{"compound": "B1 LiF", "method": "HSE06@PBE", "calculated smallest direct gap [eV]": 11.44, "observed": "band gap = 13.6 eV (direct)"}
{"compound": "Mg2ZnTe3", "space_group": "I-4m2", "method": "LAK", "calculated smallest direct gap [eV]": 2.432}
{"compound": "orthorhombic Si2GeSn", "space_group": "#25", "system": "+2.25% biaxial strain parallel to (001), zero out-of-plane strain", "method": "PBE0", "remark": "doubtful: the step to a band edge, which was taken from another method's bands, may not hold here", "calculated smallest direct gap [eV]": 1.519}
{"compound": "rock-salt SrS", "space_group": "Fm-3m", "method": "GW (G₀W₀@PBE)", "calculated smallest direct gap [eV]": 4.453, "observed": "smallest direct gap = 4.83 eV (NaCl structure, 2 K, at X)"}